First-principles data

Task: estimate the r2SCAN result for the interface between ZrSi₂ and Si(110), with interfacial P.
Answer: interface energy 1.03 J/m²

Q: What does r2SCAN+rVV10 give for P42/mnm TiO2(110) on F-43m CdSe(110)?
A: The work of separation is 0.28 J/m², the shortest distance across is 2.48 Å and the interface dipole is -0.49 eV.

Q: What does r2SCAN+rVV10 with HSE06 band edges give for P3121 BaZnO2(10-10) on P63/mmc InGaO3(0001)?
A: The valence offset (film less substrate) is 0.66 eV and the conduction offset (film less substrate) is 1.34 eV.

Task: estimate the r2SCAN result for tellurium replacing germanium or silicon at the interface of Si₀.₅Ge₀.₅ grown on (001)-oriented germanium (0.78×10¹⁴ per cm²) (remark: the alloy is an ordered stand-in).
Answer: segregation energy (from the interior of Ge) -0.16 eV and segregation energy (from the interior of Si0.5Ge0.5) 0.11 eV

Task: estimate the r2SCAN+rVV10 with HSE06 band edges result for P4/nmm NaMgAs(001) on Fm-3m PbSe(100).
Answer: valence offset (film less substrate) -0.34 eV

Q: What does HSE06 give for Ga₂AsP(112) [P4̄m2] [zincblende (110)] on an InGaP₂(112) [P4̄m2] [zincblende (110)] substrate, lattice match 2 (remark: not checked against measurements)?
A: The valence offset (film less substrate) is 0.16 eV and the conduction offset (film less substrate) is 0.13 eV.

Task: estimate the r2SCAN+rVV10 result for HfO₂(111̄) [P2₁/c] with a ZrO₂(111̄) [P2₁/c] overlayer.
Answer: work of separation 2.83 J/m², shortest distance across 2.05 Å and interface dipole -0.25 eV

Task: estimate the r2SCAN+rVV10 with HSE06 band edges result for a ScPt(110) [Pm3̄m] contact to GeSe(100) [Pnma] (remark: this method failed a lab check: a barrier's change between two metals on one substrate).
Answer: electron barrier 0.63 eV and hole barrier 0.70 eV